With PBEsol on rescaled r²SCAN geometries (VASP), we obtain for C_P at the (111) CTB in gallium phosphide (GaP) in F-43m, no. 216 (a rotation twin, charge -1) (remark: not checked against measurements; uncertain by about 0.005 eV from the potential step across the fault) a dopant segregation energy at the site closest to the fault plane, taken from the side of the polar fault with the lower dopant energy, negative values meaning segregation is favored of 0.034 eV and a minimum segregation energy over sites near the planar fault, for the side of the polar fault on which the defect has the lower energy, negative if bound to the fault of 0.002 eV.
Calculations on P_Ru at the (10-11) CTB in ruthenium (Ru) in P63/mmc, no. 194 with PBEsol on r²SCAN geometries (remark: not checked against measurements) yield an E_seg at the tighter in-plane site of the fault, negative for binding of -1.119 eV.
Calculations on H_i at a (4,1)-type SF on the (0001) plane in silicon carbide (SiC) in P63mc, no. 186 (4H polytype, Zhdanov numbers counted towards the Si face, charge +1) with PBEsol on rescaled r²SCAN geometries (VASP) (remark: not checked against measurements; uncertain by about 0.005 eV from the potential step across the fault) yield a ΔE_seg (most stable site in or adjacent to the polar fault vs. the side where the guest is lower in energy, < 0 if bound) of 0.015 eV.
With r²SCAN, we obtain for iodine replacing tellurium at the intrinsic stacking fault on the (111) plane in zinc telluride (ZnTe) in F-43m, no. 216 (charge +1) (remark: not checked against measurements) a dopant segregation energy at the site closest to the fault plane, taken from the side of the polar fault with the lower dopant energy, negative values meaning segregation is favored of -0.016 eV.
With HSE06 on r²SCAN geometries, we obtain for B_Ga at the (0001) extrinsic stacking fault in gallium nitride (GaN) in P63mc, no. 186 (charge 0) (remark: not checked against measurements) a segregation energy at the site closest to the fault plane (negative = bound) of -0.002 eV and a segregation energy at the lowest-energy site near the fault (negative = bound) of -0.012 eV.
Calculations on gallium on a scandium site at an antiphase domain boundary lying on (111) in scandium trialuminide (Al3Sc) in Pm-3m, no. 221 (with a shift of 1/2[1-10]) with PBEsol on rescaled r²SCAN geometries (VASP) (remark: not checked against measurements; the reference site may not be converged) yield a segregation energy at the site closest to the fault plane (negative = bound) of -0.707 eV.
With PBEsol on r²SCAN geometries, we obtain for substitutional Ru on the W site at the maximum of the generalized stacking fault energy (GSFE) curve for 1/2[1-11] slip on the (110) plane in tungsten (W) in Im-3m, no. 229 (remark: not checked against measurements) a segregation energy at the site closest to the fault plane (negative = bound) of -0.725 eV.
With HSE06 on r²SCAN geometries (VASP), we obtain for N on Ge's site at the I3 (T2) stacking fault on (0001) in Ge in P63/mmc (charge +1) (remark: not checked against measurements; the charge may not stay on the guest) a segregation energy at the site closest to the fault plane (negative = bound) of -0.001 eV and a segregation energy at the lowest-energy site near the fault (negative = bound) of 0.001 eV.
Calculations on carbon on an indium site at an I2-type (0001) stacking fault in indium nitride (InN) in P63mc, no. 186 (charge +1) with r²SCAN (remark: not checked against measurements) yield a dopant segregation energy at the site closest to the fault plane, taken from the side of the polar fault with the lower dopant energy, negative values meaning segregation is favored of 0.292 eV and a minimum segregation energy over sites near the planar fault, for the side of the polar fault on which the defect has the lower energy, negative if bound to the fault of -0.006 eV.
With RPBE on r²SCAN geometries, we obtain for substitutional Si on the Cu site at the maximum of the generalized stacking fault energy (GSFE) curve for 1/6[11-2] slip on the (111) plane in copper (Cu) in Fm-3m, no. 225 (remark: not checked against measurements) a segregation energy at the site closest to the fault plane (negative = bound) of -0.053 eV.
With RPBE on rescaled r²SCAN geometries (VASP), we obtain for Ag_Au at the (111) CTB in gold (Au) in Fm-3m, no. 225 (remark: not checked against measurements) a segregation energy at the site closest to the fault plane (negative = bound) of -0.001 eV and a segregation energy at the lowest-energy site near the fault (negative = bound) of -0.001 eV.
Calculations on Mn substituting for Al at an IDB*-type inversion domain boundary on (10-10) in aluminum nitride (AlN) in P63mc, no. 186 (charge -1) with PBEsol on r²SCAN geometries (remark: not checked against measurements) yield a segregation energy at the site closest to the fault plane (negative = bound) of -0.037 eV and a segregation energy at the lowest-energy site near the fault (negative = bound) of -0.028 eV.
With PBEsol on r²SCAN geometries, we obtain for substitutional Zr on the Rh site at the maximum of the generalized stacking fault energy (GSFE) curve for 1/6[11-2] slip on the (111) plane in rhodium (Rh) in Fm-3m, no. 225 (remark: not checked against measurements) a segregation energy at the site closest to the fault plane (negative = bound) of -0.159 eV and a segregation energy at the lowest-energy site near the fault (negative = bound) of -0.146 eV.
With r²SCAN (VASP), we obtain for Mg on B's site at the coherent twin boundary on (111) in BAs in F-43m (a rotation twin, charge -1) (remark: not checked against measurements; uncertain by about 0.005 eV from the potential step across the fault) a dopant segregation energy at the site closest to the fault plane, taken from the side of the polar fault with the lower dopant energy, negative values meaning segregation is favored of -0.085 eV and a minimum segregation energy over sites near the planar fault, for the side of the polar fault on which the defect has the lower energy, negative if bound to the fault of -0.146 eV.
Calculations on Zn on Ga's site at the antiphase boundary on (110) in GaAs in F-43m (after sliding sideways from the ideal structure, charge -1) with PBEsol on rescaled r²SCAN geometries (VASP) (remark: not checked against measurements) yield a segregation energy at the site closest to the fault plane (negative = bound) of 0.187 eV and a segregation energy at the lowest-energy site near the fault (negative = bound) of -0.051 eV.
Calculations on Li on Ag's site at the coherent twin boundary on (111) in Ag in Fm-3m with RPBE on r²SCAN geometries (remark: not checked against measurements) yield a segregation energy at the site closest to the fault plane (negative = bound) of -0.004 eV.